Simulation summary

pyrite-type ZnSe2 (Pa-3) was studied in r2SCAN meta-GGA, where its electron-phonon coupling λ with 0.05 holes per atom in r2SCAN equals 0.14, its logarithmic mean energy of the phonons that couple with 0.05 holes per atom in r2SCAN equals 14.1 meV, its superconducting temperature by anisotropic theory with 0.05 holes per atom in r2SCAN equals 0.0 K and its superconducting temperature with 0.05 holes per atom in r2SCAN equals 0.0 K. Np2C3 (I-43d) was studied in r2SCAN meta-GGA, where its chroma C* equals 8, its lightness L* equals 74.9, its redness a* equals -1, its yellowness b* equals 8, its least plasma energy over polarisations equals 1.03 eV and its ratio of the second-greatest to the greatest of the three principal plasma energies equals 0.90. the indium sulfide In4S3 (Pnnm) was studied in strained cells' levels (r²SCAN, without spin-orbit coupling), where its holes' deformation potential equals 2.7 eV. KAg2SbSe4 (Ama2) was studied in r²SCAN+rVV10, where its formation energy equals -0.36 eV/atom. BiNiSe (P213) was studied in r²SCAN+rVV10, where its volume equals 19.8 Å³/atom. Within r2SCAN meta-GGA, Rh4Sn3As (Pm) is found to have a density of 9.81 g/cm³, an energy above competing phases of 33 meV/atom, a cohesive energy of 4.80 eV/atom and a states at Fermi level of 0.48 per eV per atom. Within rev-vdW-DF2, Ba2RhPd (P63/mmc) is found to have a density of 5.60 g/cm³, an energy above competing phases of 68 meV/atom and a states at Fermi level of 0.52 per eV per atom. ZrNI (R-3m) was studied in BSE on r²SCAN, where its linear dichroism of the N K edge equals 1.29 Mb and its depth of the N K edge's first peak under the conduction band by the Bethe-Salpeter equation equals -0.9 eV. the lead antimonide Pb4Sb3 (R-3m) was studied in rev-vdW-DF2, where its density equals 8.58 g/cm³ and its states at Fermi level equals 0.40 per eV per atom. Cs2LiLa(BO3)2 (Pbcm) was studied in Boltzmann equation in the hybrid HSE06, where its share of the lattice thermal conductivity that is tunnelling between modes at 300 K by the Boltzmann equation in HSE06 equals 41.78 %, its ratio of the best direction's lattice thermal conductivity to the worst's at 300 K by the Boltzmann equation in HSE06 equals 1.67, its lattice thermal conductivity in its worst direction at 300 K by the Boltzmann equation in HSE06 equals 0.61 W/(m K), its mean width of the phonons, as a share of their frequency, at 300 K by the Boltzmann equation in HSE06 equals 6.98 % and its mean lattice thermal conductivity in HSE06 at 300 K equals 0.799 W/(m K). the indium gallium arsenide InGa2As3 (Cc) was studied in r²SCAN+rVV10, where its shear modulus equals 40 GPa and its Young's modulus equals 100 GPa. HgFe2(AsO4)2(OH)2 (P21/c) was studied in r²SCAN+U, where its volume equals 11.7 Å³/atom.